Calculated properties

Mn₂NiSe₄ homobilayer / r2SCAN+rVV10 (remark: the normal stiffness and gap between the layers' outermost nuclei missed their lab checks) / normal stiffness Kn 50.8 GPa/nm
Zn3Mo2O9 (P21/m), interstitial Zn, in the growth that favours it most / r2SCAN with HSE06 band edges (remark: further charges may be stable) / formation energy E_f of the defect with charge +1 for a Fermi level at the top of the valence band -0.07 eV
Cu₂HgSiSe₃S (#8) / GW (G0W0 from r2SCAN) / calculated E_gap 0.94 eV
Ga₅As₃S₃ (#25) / r²SCAN / S rms displacement from equilibrium along a, ⟨u_a²⟩^(1/2), at 298 K 0.116 Å / rms displacement u_rms of S along [010] at T = 298 K 0.098 Å / rms displacement of S along c at 298 K 0.103 Å
TmPaN₂Se (#107) / r²SCAN (remark: 4f levels left out) / spin-orbit-corrected formation energy per atom -2.072 eV atom⁻¹
Ba₂GaAl (#160) / r2SCAN+rVV10 / magnetic moment per atom 0.00 μB/atom
Se-Sb-Ge glass (15 at.% Sb and 9 at.% Ge, balance Se) / HSE (remark: a learned potential made the glass) / calculated bandgap without tail states 2.192 eV
NiRh₃Ga (#63) / r²SCAN / Curie temperature (Tc) 187 K / Curie-Weiss temperature θCW 177 K
MnZrCl₆ (#148) / r2SCAN with spin–orbit coupling / Mn orbital moment for magnetization along the c axis 0.004 Bohr magnetons / local orbital moment on Mn for spin quantisation along the a axis 0.004 Bohr magnetons
RbCl₂F₈ (#12) / r²SCAN / conduction-band density-of-states effective mass 16 m₀ / NC (300 K) 1.6e+21 per cm³ / spacing of the two lowest conduction bands in the spin channel of the CBM 3.71 eV / effective hole mass 11 m₀ / valence band DOS mass 20 m₀ / valence-band effective DOS at 300 K 2.2e+21 per cm³
IrSbTe (#198), antimony vacancy defect (Vac_Sb) / HSE / acceptor ionization energy (0/1−) 0.79 eV / (0/1−) thermodynamic transition level below the conduction band edge 0.47 eV / (1−/2−) thermodynamic transition level above the valence band edge 0.92 eV / (1−/2−) thermodynamic transition level below the conduction band edge 0.34 eV
Mn₃PdO₈ (#166) / r2SCAN+U+rVV10 / vibrational entropy at 50 K 7 J/(mol K)